Within DFT-r2SCAN, the (100) actinium oxychloride surface in P4/nmm, #129 (6.3 Å thick film) is found to have a specific surface energy of 0.83 J m-2.
The (010) surface of RbVCl6 in C2/m (10.3 Å film) was studied in PET-OMat-S (machine-learned potential), where its specific surface energy equals 0.02 J m-2.
The (100) surface of Sr2IrCuO6 in I4/m (5.3 Å film) was studied in DFT-r2SCAN (remark: not the ground state), where its specific surface energy equals 1.10 J m-2.
Within BEEF-vdW, a (11-20) slab of zirconium titanium niobium nitride (Zr$_2$TiNbN$_4$) in P-6m2, #187 (4.6 Å thick film) (remark: doubtful: it includes the strain energy of another functional's geometry) is found to have a specific surface energy of 2.40 J m-2.
Within BEEF-vdW, a (010) slab of Mg-Sc-Sn compound Mg$_2$ScSn$_3$ in Cmmm, #65 (7.1 Å thick film) is found to have a specific surface energy of 0.48 J m-2.
A (100) slab of ytterbium ruthenium germanide (YbRu$_2$Ge$_2$) in I4/mmm, #139 (6.3 Å thick film) was studied in DFT-r2SCAN, where its specific surface energy equals 1.92 J m-2.
Within BEEF-vdW, a (10-10) slab of Zr-Ir-Au-Al compound Zr$_3$Ir$_2$AuAl$_3$ in P-62m, #189 (18.9 Å thick film) (remark: doubtful: it includes the strain energy of another functional's geometry) is found to have a specific surface energy of 2.11 J m-2.
A (010) slab of Ir-Rh-Al compound Ir$_5$RhAl$_6$ in Cmmm, #65 (12.7 Å thick film) was studied in DFT-HSE06 (remark: doubtful: it includes the strain energy of another functional's geometry), where its specific surface energy equals 2.06 J m-2.
A (100) slab of manganese iron hafnium silicide (MnFeHfSi$_2$) in I-4m2, #119 (7.4 Å thick film) was studied in DFT-HSE06 (remark: doubtful: it includes the strain energy of another functional's geometry), where its specific surface energy equals 2.29 J m-2.
A (101) slab of Ti-Co-Sn compound Ti$_4$CoSn in P4/mcc, #124 (8.0 Å thick film) was studied in DFT-HSE06 (remark: doubtful: it includes the strain energy of another functional's geometry), where its specific surface energy equals 1.49 J m-2.
Within DFT-r2SCAN, a (001) slab of Pt-Ag compound Pt$_2$Ag$_5$ in C2/m, #12 (12.4 Å thick film) is found to have a specific surface energy of 1.19 J m-2.
Within DFT-r2SCAN, a (010) slab of titanium iridium silicide (Ti$_2$IrSi$_2$) in C2/m, #12 (5.8 Å thick film) is found to have a specific surface energy of 2.43 J m-2.
Within r²SCAN+D3(BJ), a (010) slab of barium palladium chloride (BaPdCl$_4$) in Pbcn, #60 (18.6 Å thick film) is found to have a specific surface energy of 0.34 J m-2.
Within vdW-DF2, a (110) slab of Fe-Pt-Pd compound FePt$_4$Pd in P4/mmm, #123 (5.8 Å thick film) (remark: doubtful: it includes the strain energy of another functional's geometry) is found to have a specific surface energy of 1.40 J m-2.
A (11-20) slab of vanadium gold copper carbide (V$_4$AuCuC$_2$) in P-6m2, #187 (5.8 Å thick film) was studied in DFT-r2SCAN, where its specific surface energy equals 2.59 J m-2.
Within WC, a (10-11) slab of Au-Cu compound Au$_3$Cu in P6$_3$/mmc, #194 (10.1 Å thick film) is found to have a specific surface energy of 1.54 J m-2.
A (100) slab of strontium lanthanum silver selenide (SrLaAgSe$_3$) in P2$_1$/m, #11 (7.6 Å thick film) was studied in r²SCAN+SOC (remark: doubtful: it includes the strain energy of another functional's geometry), where its specific surface energy equals 0.74 J m-2.
The (010) surface of Ca5LaN4 in C2/m (3.6 Å film) was studied in DFT-r2SCAN, where its specific surface energy equals 0.82 J m-2.
Within DFT-r2SCAN, the (100) CaAg$_2$SiSe$_4$ surface in I222, #23 (10.6 Å thick film) (remark: doubtful: the cells may differ in a second way, such as a distortion that only some of them made, so their differences needn't come from the stated change) is found to have a specific surface energy of 0.29 J m-2.
A (001) slab of titanium zinc oxide (Ti$_3$Zn$_2$O) in P4$_1$32, #213 (6.7 Å thick film) was studied in DFT-PBEsol, where its specific surface energy equals 2.23 J m-2.
the (110) Heusler VNi$_2$Al surface (8.1 Å thick film) was studied in DFT-PBEsol, where its specific surface energy equals 2.17 J m-2.
the (001) NiSbTe surface in P2$_1$3, #198 (6.3 Å thick film) was studied in DFT (LDA) (remark: doubtful: it includes the strain energy of another functional's geometry), where its specific surface energy equals 0.69 J m-2.
Within LDA+U, the (001) UPb$_2$TeO$_8$ surface in P2$_1$/c, #14 (4.0 Å thick film) is found to have a specific surface energy of 0.83 J m-2.
Within mBEEF, the (100) surface of ZrMnPt2 in I4/mmm (8.0 Å film) (remark: doubtful: it includes the strain energy of another functional's geometry) is found to have a specific surface energy of 1.77 J m-2.